First-principles data

Within optB86b-vdW, a bilayer of α-In2Se3-type Al2Te3 (fourfold side up) on α-In2Se3-type Al2Te3 (fourfold side down) in AbBcA AbCcA stacking (sites lettered from the bottom, anions in capitals) (remark: not checked against measurements; sensitive to the choice of valence shells) is found to have an energy relative to AbBcA BcAaB stacking of 105.24 meV per unit cell and an interlayer spacing between the facing atomic planes of 4.155 Å.